DFT results

crystal & symmetry & case & theory & result \\
\hline
LiCa$_2$NpO$_6$ & R3 & 237Np Mössbauer spectrum & r²SCAN & Np Mössbauer shift δ (w.r.t. NpAl$_2$) -85 mm/s; Np quadrupole coupling constant 26.53 mm/s; electric field gradient V$_{zz}$ at Np 13.6 ×10²¹ V/m²; EFG asymmetry parameter η at the Np site 0.00 \\
KNpPuBr$_6$ & P-31c & 237Np Mössbauer spectrum & r²SCAN & Np Mössbauer shift δ (w.r.t. NpAl$_2$) 34 mm/s \\
RbNp$_2$F$_8$ & C2/m & 237Np Mössbauer spectrum & r²SCAN & Np Mössbauer shift δ (w.r.t. NpAl$_2$) 15 mm/s \\
Tl$_4$Y$_3$NpS$_8$ & R-3m & 237Np Mössbauer spectrum & r2SCAN+rVV10 & Np Mössbauer shift δ (w.r.t. NpAl$_2$) 19 mm/s \\
FeSc2NpO8 & Cmmm & 237Np Mössbauer spectrum & r²SCAN & Np Mössbauer shift δ (w.r.t. NpAl$_2$) -82 mm/s \\
RbMgNpBr$_6$ & P-31c & 237Np Mössbauer spectrum & r²SCAN & Np Mössbauer shift δ (w.r.t. NpAl$_2$) 29 mm/s \\
Tl$_2$AgNp$_2$Se$_6$ & P-1 & 237Np Mössbauer spectrum & r2SCAN+rVV10 & Np Mössbauer shift δ (w.r.t. NpAl$_2$) -2 mm/s \\
Na$_4$Y$_3$NpS$_8$ & R-3m & 237Np Mössbauer spectrum & r²SCAN & Np Mössbauer shift δ (w.r.t. NpAl$_2$) 20 mm/s \\
ZnNpO$_4$ & Cmmm & 237Np Mössbauer spectrum & r²SCAN & Np Mössbauer shift δ (w.r.t. NpAl$_2$) -55 mm/s \\
NaNp$_2$F$_8$ & P-1 & 237Np Mössbauer spectrum & r²SCAN & Np Mössbauer shift δ (w.r.t. NpAl$_2$) 16 mm/s \\
Rb$_2$NpI$_2$Cl$_4$ & I4/mmm & 237Np Mössbauer spectrum & r²SCAN & Np Mössbauer shift δ (w.r.t. NpAl$_2$) -4 mm/s \\
Cs$_3$La$_2$NpS$_6$ & C2/m & 237Np Mössbauer spectrum & r2SCAN+rVV10 & Np Mössbauer shift δ (w.r.t. NpAl$_2$) 24 mm/s \\
NpFe$_4$Al$_8$ & I4/mmm & 237Np Mössbauer spectrum & r²SCAN & Np Mössbauer shift δ (w.r.t. NpAl$_2$) 4 mm/s \\
Li3CuNp2Se6 & C2/m & 237Np Mössbauer spectrum & r²SCAN & Np Mössbauer shift δ (w.r.t. NpAl$_2$) 0.00 mm/s \\
K2LiNpS4 & P2/m & 237Np Mössbauer spectrum & r²SCAN & Np Mössbauer shift δ (w.r.t. NpAl$_2$) -18 mm/s \\
KNaNpCl$_6$ & P-31c & 237Np Mössbauer spectrum & r²SCAN & Np Mössbauer shift δ (w.r.t. NpAl$_2$) -5 mm/s \\
YZnNpO$_6$ & P-31c & 237Np Mössbauer spectrum & r²SCAN & Np Mössbauer shift δ (w.r.t. NpAl$_2$) -83 mm/s; Np quadrupole coupling constant 13.52 mm/s; electric field gradient V$_{zz}$ at Np 6.91 ×10²¹ V/m²; EFG asymmetry parameter η at the Np site 0.00 \\
Cs$_2$CeNp$_3$O$_{12}$ & R-3m & 237Np Mössbauer spectrum & r²SCAN & Np Mössbauer shift δ (w.r.t. NpAl$_2$) -62 mm/s \\
EuNp(PO$_4$)$_2$ & P-1 & 237Np Mössbauer spectrum & r²SCAN & Np Mössbauer shift δ (w.r.t. NpAl$_2$) 19 mm/s \\
BaHgNpBr6 & P312 & 237Np Mössbauer spectrum & r2SCAN+rVV10 & Np Mössbauer shift δ (w.r.t. NpAl$_2$) 0.00 mm/s \\
Ce2UNpN6 & P21/c & 237Np Mössbauer spectrum & r²SCAN & Np Mössbauer shift δ (w.r.t. NpAl$_2$) -50 mm/s \\
TlNpSn$_2$Cl$_8$ & P-1 & 237Np Mössbauer spectrum & r²SCAN & Np Mössbauer shift δ (w.r.t. NpAl$_2$) 30 mm/s \\
Rb$_3$K$_2$NpS$_6$ & C2/m & 237Np Mössbauer spectrum & r2SCAN+rVV10 & Np Mössbauer shift δ (w.r.t. NpAl$_2$) -48 mm/s \\
K$_3$Pb$_2$NpS$_6$ & C2/m & 237Np Mössbauer spectrum & r2SCAN+rVV10 & Np Mössbauer shift δ (w.r.t. NpAl$_2$) -19 mm/s \\